| Compound | Space group | System | Method | Remark | Result |
|---|---|---|---|---|---|
| trigonal B3AsSb2 | P3m1, No. 156 | - | PBEsol | - | elastic constant C33 300.6 GPa; elastic constant C44 79.81 GPa; Poisson's ratio (Voigt–Reuss–Hill average) 0.168; estimated Vickers hardness (empirical correlation) 14.69 GPa; polycrystalline P-wave velocity 6.412 km/s; aggregate shear-wave velocity V_S 4.049 km/s |
| orthorhombic TiSiO4 | Imm2, No. 44 | external pressure of 7.5 GPa | LDA | doubtful | reciprocal of the direction-averaged inverse hole effective mass 1.661 m_e |
| monoclinic InScAl2O6 | P2_1/c, No. 14 | -1% biaxial strain parallel to (001) | PBE | - | atomic volume 11.1 A^3/atom |
| ZrTi2N3 | Immm | - | MACE-MPA-0 (machine-learned potential) | - | atomic volume 10.6 A^3/atom |
| cubic TiNbCo4 | F-43m, No. 216 | -3% biaxial strain parallel to (110) | PET-MAD-S 1.6 (machine-learned potential) | - | strain energy per atom 28.18 meV per atom; mean biaxial stress (tension positive) -13.24 GPa |
| rhombohedral InScZnO4 | R3m, No. 160 | +3% uniaxial deformation along [1-100], cell otherwise fixed | HSE06 | - | calculated bandgap 3.31 eV |
| trigonal Ga4Al2N3As3 | P3m1, No. 156 | - | r2SCAN | - | ΔE_f -0.41 eV atom⁻¹ |
| tetragonal Hf3NbO8 | P-4m2, No. 115 | -1.6% biaxial strain parallel to (110) | r2SCAN | - | lattice strain Δd/d_0 of the (110) planes 0.767 % |
| rhombohedral LuYO2F2 | R3m, No. 160 | - | SevenNet-0 (machine-learned potential) | without LO-TO splitting | ω_max(Γ) 473 cm⁻¹ |
| MoCl3 | - | ultrathin sheet | PBEsol | not the ground state | maximum local spin moment 0.789 μ_B |
| tetragonal Hf3ZrO8 | P-42m, No. 111 | under uniaxial strain of -2% in the [001] direction | r2SCAN | - | static dielectric constant ε_0 67.4 |
| TiSnSe4 | - | ultrathin sheet | r2SCAN | doubtful | N(E) within ~0.2 eV of E_F 0.174 states/eV per atom |
| rhombohedral CoNi2WO6 | R3, No. 146 | external pressure of 6 GPa | PET-OMat-S (machine-learned potential) | - | atomic volume 10.4 A^3/atom |
| SrCuO2 | Cmcm | - | PBE+D3(BJ) | - | N(E) within ~0.2 eV of E_F 0.178 states/eV per atom |
| monoclinic SiO2 | C2/c, No. 15 | +1.6% biaxial strain parallel to (010) | PBE | - | largest O–ligand distance in the first coordination shell 1.639 angstrom; lattice strain Δd/d_0 of the (010) planes 0.647 % |
| Y3Pd4 | R-3 | - | PBEsol | - | atomic volume 19.9 A^3/atom |